Simulation summary

DFT-PBE run on trigonal Au₇In₃Sn₂Bi₃ (space group P3m1) finished: ΔE_f = -0.07 eV atom⁻¹
PET-OMAD-S (machine-learned potential) run on C11b HfPd₂, (001) in-plane biaxial strain of +2.4% finished: strain energy = 13.34 meV atom⁻¹, direction-averaged in-plane stress σ_ip (positive for tension) = 5.252 GPa
DFT-PBEsol run on SnGeSe2, sheet, +0.8% uniaxial strain in its plane, at right angles to a shortest lattice vector finished: strain energy = 0.128 meV atom⁻¹, σ_2D (uniaxial, tensile positive) = 0.157 N/m
LAK run on trigonal Ru₂NiSi₆ (space group P3̄m1) (remark: doubtful: it includes the strain energy of another functional's geometry) finished: ΔE_f = -0.19 eV atom⁻¹